DFT results

Calculations on W-site Zr paired with a neighbouring S vacancy in free-standing ML 2H-WS<sub>2</sub> with rev-vdW-DF2 (remark: such values missed their lab check) yield a transition level above valence band (0/-1) of 0.60 eV, a transition level below conduction band (0/-1) of 1.26 eV, a transition level relative to the vacuum level (0/-1) of -5.33 eV, a transition level above valence band (-1/-2) of 1.60 eV, a transition level below conduction band (-1/-2) of 0.26 eV and a transition level relative to the vacuum level (-1/-2) of -4.33 eV. With r2SCAN+rVV10, we obtain for antipolar orthorhombic (Pbca) ZrO<sub>2</sub> with La on 6.25% of cation sites, compensating vacancies on 1.56% and uncompensated vacancies on 1.56% of O sites (relaxed lattice parameters and positions (zero stress), one Zr<sub>30</sub>La<sub>2</sub>O<sub>62</sub> SQS, no configurational averaging) a volume per cation site of 34.19 Å³. Calculations on gaseous BMe(AsH3) (name: (arsine)(methyl)boron) with PBE0-D3(BJ)//ωB97X-D3(BJ) (remark: a ground state's spin is unsure) yield an electronic energy of the triplet relative to the singlet of -0.04 eV. Calculations on the reaction Si-CH3 + HCl → Si-Cl + CH4 of one molecule with one Si-CH3 bond in OSG network (SiCOH) of composition Si<sub>30</sub>C<sub>10</sub>O<sub>55</sub>H<sub>30</sub> with a third as many CH3 groups as silicon atoms (pre-reaction complex at one 1.84 Å Si–C bond chosen for a low-energy transition state, attacked Si bonded to 3 O and 1 C, leaving C bonded to 3 H and 1 Si at 111°, 111° and 111° to that bond) with r2SCAN+rVV10 (remark: the glass is a bond-switching model) yield a distance from the attacked Si to the leaving C of 1.83 Å, a distance from the attacked Si to the molecule's Cl of 4.21 Å, a distance from the molecule's Cl to the transferred H of 1.30 Å and a distance from the leaving C to the transferred H of 3.87 Å. With r2SCAN molecular dynamics, we obtain for one impact of a neutral 50 eV Ar atom on fluorinated (-111)-oriented surface of monoclinic-phase HfO<sub>2</sub> with fluorine at 18.3 atoms per square nanometre (target at 0 K, bombarded at normal incidence, line of incidence 1.14 Å from F (1.0 Å above the surface) and 1.30 Å from Hf (0.5 Å deep), depth zero at the highest host atom, negative on the vacuum side) (remark: one trajectory, not a mean) a depth of the projectile (at 0.6 fs) of -4.04 Å, a depth of the projectile (at 4.6 fs) of -3.41 Å, a depth of the projectile (at 8.7 fs) of -2.78 Å, a depth of the projectile (at 12.9 fs) of -2.15 Å, a depth of the projectile (at 17.4 fs) of -1.53 Å and a depth of the projectile (at 22.4 fs) of -0.93 Å. Calculations on gaseous Fe(acnac)3 (acnac: 4-methylamino-3-penten-2-onato) with PBE0-D3(BJ) (remark: a ground state's spin is unsure) yield an energy of the sextet relative to the doublet of -25.0 kJ/mol and an energy of the quartet relative to the doublet of 29.2 kJ/mol. Calculations on the gas-phase dissociative electron attachment e⁻ + SiH2(nBu) → SiH(nBu)⁻ + H with r2SCAN-D4//ωB97X-D3(BJ) (remark: not checked against measurements) yield a thermochemical threshold energy at 0 K of 2.09 eV. With r2SCAN+rVV10, we obtain for Y(MeCp)3 adsorbed on α-cristobalite SiO2(101) with 4.9 single silanols per nm² (non-dissociative adsorption, θ = 0.61 nm⁻²) a shortest bond from adsorbate Y to surface O of 2.47 Å and a largest change in Y-C bond length on adsorption of 0.080 Å.